Computed values

monoclinic HfO₂, C_O center, on the O site with 3 Hf neighbours at a mean 2.08 Å, net spin 0 μB at charge +4 and 1 μB at charge +3, in a metastable form at charge +4 by HISS (remark: it has rearranged away from the named sites; this method missed its lab check) → trap level Et − Ev (4+/3+) 2.84 eV, trap depth Ec − Et (4+/3+) 3.74 eV